Simulation summary

Crystal	Symmetry	Theory	Result
In2BN	#28	r2SCAN+rVV10	volume 19.3 Å³/atom
Cs3NbF8	#121	DD-r2SCANH with spin-orbit coupling	excess of the least direct gap over the band gap by DD-r2SCANH 0.01 eV
Ti3AlN	P63/mmc	GGA-PBE	density 4.31 g/cm³; energy above competing phases 101 meV/atom; cohesive energy 5.80 eV/atom; states at Fermi level 0.86 per eV per atom
Zr2SnSb3	#115	GGA-PBEsol	energy of formation -0.58 eV/atom